Simulation summary

compound; symmetry; case; method; remark; (0/-2) charge transition level above the VBM at -1.5% hydrostatic volume change [eV]; (0/-2) charge transition level above the VBM at +1.5% hydrostatic volume change [eV]; defect level E(0/-2) − Ev, (001) biaxial strain of -2% [eV]; defect level E(0/-2) − Ev, (001) biaxial strain of +2% [eV]; defect level E(0/-2) − Ev, uniaxially stressed along [100] to -1% strain [eV]; defect level E(0/-2) − Ev, uniaxially stressed along [100] to +1% strain [eV]
ordered Hf0.5Zr0.5O2; Pc, monoclinic; Y_Zr–La_Hf center, ordered alloy, lowest-energy configuration for each charge state; HSE06; "the pair may not be bound; not checked against measurements"; 1.099; 1.074; 1.154; 1.023; 1.068; 1.098